First-principles data

crystal; case; method; remark; result
vacuum-separated HfO2 (-101) slab containing 8 cation layers and constructed from the monoclinic structure (space group P21/c); bare; LDA on r²SCAN+rVV10 geometries; not checked against measurements; "surface energy (mean of both faces) 1.71 J/m2; energy difference E − E_m (m: bulk monoclinic P21/c phase) 463.7 meV per cation; magnitude of the vacuum-level offset between the two faces 0.01 eV"
vacuum-separated ZrO2 (110) slab containing 8 cation planes and constructed from the non-centrosymmetric orthorhombic structure (space group Pca2_1); polar axis c, in-plane lattice relaxed, with areas as cut, bare; LDA on r²SCAN+rVV10 geometries; not checked against measurements; "surface energy (mean of both faces) 1.72 J/m2; energy difference E − E_m (m: bulk monoclinic P21/c phase) 539.1 meV per cation; E(parent bulk) − E(monoclinic P21/c bulk) 40.1 meV per cation; magnitude of the vacuum-level offset between the two faces 0.00 eV"